Computed values

According to HISS, a Ga vacancy neighboring Mg replacing Ga in wurtzite gallium nitride (total magnetic moment 2 μB for q = -2 and 1 μB for q = -3) (remark: the pair isn't bound at some charges; such barriers missed their lab check, and real ones can be far lower) has a height of the crossing point above the initial-state minimum in the configuration coordinate diagram, electron capture at q = -2 of 0.15 eV, a Marcus electron-capture barrier, q = -2 of 0.17 eV and a ΔEb for h⁺ capture (Marcus), initial charge state -3 of 1.24 eV. According to r²SCAN+rVV10, one Cs adatom on free-standing 1L 1H-MoS2 with one substitutional Nb (Nb_Mo) (remark: not checked against measurements) has a permeation barrier across the sheet, referenced to the landing site of 15.60 eV. At the HSE06 level, O interstitial in 4:1:1 (In:Ga:Zn) amorphous In-Ga-Zn oxide (site whose relaxed q = 0 state is a peroxy group, bonds in Å: first O to Zn 2.01, In 2.21 and In 2.65, second O to In 2.20 and 2.26) (remark: a learned potential made the glass; not checked against measurements, and a related check on crystals missed; a single hole may be bound too weakly; one site in one model; includes a lasting rearrangement of the glass) shows a (1-/0) thermodynamic transition level below the conduction band edge of -0.13 eV, a (2-/1-) thermodynamic transition level below the conduction band edge of 0.95 eV and a (2-/1-) thermodynamic transition level above the valence band edge of 1.34 eV. According to HSE06 on r²SCAN geometries, an O atom (neighbours Ga at 1.85 Å (which has 4 O), Zn at 1.97 Å (4 O), Zn at 2.10 Å (4 O), In at 2.24 Å (6 O); 3.59 Å from the defect) at an O vacancy (charge 0; the missing O was bonded to 2 In and 2 Zn; nearest metals In at 1.8 Å, In at 1.9 Å, Zn at 2.0 Å, Zn at 2.6 Å and Ga at 3.7 Å) in amorphous 5:1:6 indium-gallium-zinc oxide (remark: such values missed their lab check; a learned potential made the glass) has an oxygen-17 quadrupolar coupling C_Q of -2.55 MHz and an asymmetry parameter of the nuclear quadrupole interaction of 0.43.